DFT results

ZrPt4Hg4 (space group I4/mmm, tetragonal) by DFT (PBEsol) → formation energy from the elements -0.08 eV per atom
Fe2CoPd3 (space group P4/mmm, tetragonal), (101) face, film 10.3 angstroms in thickness by DFT (PBEsol) → electronic DOS in a window of about ±0.2 eV centered on the Fermi energy 1.089 states/eV per atom, DOS spin polarization near EF -76.72 %, maximum local spin moment 3.068 Bohr magnetons
Ni2GaS3 (space group Cc, monoclinic) by DFT (PBEsol) → formation energy from the elements -0.51 eV per atom
Zr4ZnGaC2 (space group P-6m2, hexagonal) by hybrid DFT (HSE06) (remark: doubtful: it includes the strain energy of another functional's geometry) → formation energy from the elements -0.74 eV per atom
Ni (space group Fm-3m), (111) surface, 12.0 Å film by EAM (force field) → γ_surf 1.62 J/m²; vs measured: Ni (fcc, Fm-3m): mean surface energy = 2.27 J/m² (value for 0 K)
Sc2TeSe (space group P63/mmc), Cl substituting for Te, 1 in 8 by OFR2 (remark: doubtful: it includes the strain energy of another functional's geometry) → substitution energy 0.41 eV
TeSe2, S on the Se site in a sheet, sublattice concentration 1/24 by HISS → conduction band minimum below the vacuum level 5.16 eV
Sr2CaNi9 (space group R3m) by SevenNet-l3i5 (machine-learned potential) → bulk modulus K 96 GPa